Ni(111) surface under thermal ALD of Ni with Ni(CO)<sub>4</sub> and 1,3-cyclohexadiene supplied in turn, doses: 10 Pa for 2 s then 100 Pa for 10 s, with 5 s purges, chd: 1,3-cyclohexadiene | a mean-field microkinetic model on rev-vdW-DF2 (worse than guessing on published processes) (remark: this model missed its lab check; may miss an oxide, with no Hubbard U; the model has no sink for the precursor's carbon, so any that stays limits growth; unlimited, CVD-like growth from an endless supply of gas) | net Ni growth per cycle (100 °C): 3.4 atoms/nm²
thermal ALD of NiSi on Ni/Si-terminated NiSi(010) (axes b < a < c) from NiCp(NO), then Si2H6, doses: 10 Pa for 2 s then 100 Pa for 10 s, with 5 s purges | a mean-field microkinetic model on rev-vdW-DF2 (worse than guessing on published processes) (remark: this model missed its lab check; growth from the precursor alone may be false; the model has no sink for the precursor's carbon, so any that stays limits growth; no growth of NiSi, with solid Si3N4 favoured; that may be false, as this functional puts deposition too far uphill) | net Ni growth per cycle (400 °C): 0.00 atoms/nm² | net Si growth per cycle (400 °C): 0.00 atoms/nm²
thermal atomic layer deposition of Ni<sub>2</sub>Si on the Ni-terminated (100) surface of δ-Ni<sub>2</sub>Si (lattice parameters b < a < c) by sequential exposure to Ni(PF<sub>3</sub>)<sub>4</sub> and SiH<sub>3</sub>CH<sub>3</sub>, doses: 10 Pa for 2 s then 100 Pa for 10 s, with 5 s purges | a mean-field microkinetic model on optB88-vdW//rev-vdW-DF2 (worse than guessing on published processes) (remark: this model missed its lab check; growth from the precursor alone may be false; saturation is unsure, as dense layers rebuild the surface; unlimited, CVD-like growth from an endless supply of gas, off the film's composition; not yet steady) | net Ni growth per cycle (100 °C): 1.4 atoms/nm² | net Si growth per cycle (100 °C): 2.9 atoms/nm² | net Ni growth per cycle (200 °C): 0.81 atoms/nm² | net Si growth per cycle (200 °C): 1.6 atoms/nm² | net Ni growth per cycle (300 °C): 0.64 atoms/nm² | net Si growth per cycle (300 °C): 1.3 atoms/nm²